DFT results

1. MoSi2-type Ti<sub>2</sub>Pd (I4/mmm, #139): DFT-LDA calculated band gap 0.00 eV